Calculated properties

HSE06 gives a silicon substitutional on lanthanum (SiLa) in A-type La2O3 (charge 0, spin 1/2, about Cs symmetry, nucleus: La with 7 O at 2.33 to 2.84 Å, 3.8 Å from the atom with the most spin) (remark: this charge is never the stable one; probably depends on the cell's size) a spin density integrated over the atom's Voronoi cell of 0.116 electrons, a site-projected net spin of s character (PAW sphere) of 0.002 electrons, a local p-channel spin population (PAW-sphere projection) of 0.004 electrons, a d-projected spin magnetization within the atom's PAW sphere of 0.050 electrons and a f-projected spin magnetization within the atom's PAW sphere of 0.008 electrons.

r2SCAN on HSE06 geometries gives the complex formed by a substitutional magnesium impurity and a substitutional silicon impurity (MgC–SiC) in diamond (C) (charge +1, spin 1/2, about Cs symmetry, nucleus: C with 3 C at 1.52 to 1.54 Å and 1 Si at 1.82 Å, 3.0 Å from the atom with the most spin, mean of 2 alike) (remark: probably depends on the cell's size) a spin density integrated over the atom's Voronoi cell of 0.018 electrons.

HSE06 predicts that the complex formed by a substitutional gold impurity and a substitutional germanium impurity (AuSi–GeSi) in Si (charge 0, spin 3/2, about C3v symmetry, nucleus: Ge with 3 Si at 2.38 Å and 1 Au at 2.52 Å, part of the defect, 2.52 Å from the atom with the most spin) (remark: the ground state is unsure) has a spin density integrated over the atom's Voronoi cell of 0.303 electrons, a site-projected net spin of s character (PAW sphere) of 0.016 electrons, a local p-channel spin population (PAW-sphere projection) of 0.153 electrons and a d-projected spin magnetization within the atom's PAW sphere of 0.006 electrons.

HSE06 gives the complex formed by a chlorine substitutional on oxygen and a fluorine substitutional on oxygen (ClO–FO) in monoclinic ZrO2 (charge -1, spin 1/2, on the O site with 3 Zr at a mean 2.09 Å and the O site with 3 Zr at a mean 2.09 Å, about C1 symmetry, nucleus: Zr with 7 O at 2.06 to 2.29 Å, 3.26 Å from the atom with the most spin) (remark: this charge is never the stable one) a spin density integrated over the atom's Voronoi cell of 0.080 electrons, a site-projected net spin of s character (PAW sphere) of 0.005 electrons and a d-projected spin magnetization within the atom's PAW sphere of 0.055 electrons.